Calculated properties

When the (110) face of chalcopyrite ZnSiP$_2$ (5.7 Å film) is calculated with PBE, the electron affinity is 5.14 eV. We ran HSE06@PBE on the (0001) face of alpha-Ga$_2$O$_3$ (R$\bar{3}$c) (6.8 Å film) and found that its electron affinity is 3.88 eV. Experimentally, Ga2O3 (C2/m) has an electron affinity of 4 eV (approximate).